{"formula": "IrY2Sb", "sg": "Amm2", "xc": "r2SCAN", "colour CIELAB (L*)": 76, "colour CIELAB (a*)": -1, "colour CIELAB (b*)": -4, "colour CIELAB (C*)": 4}
{"formula": "AlNi2Y6", "sg": "Immm", "xc": "r2SCAN", "colour CIELAB (L*)": 78, "colour CIELAB (a*)": 2, "colour CIELAB (b*)": 3, "colour CIELAB (C*)": 4}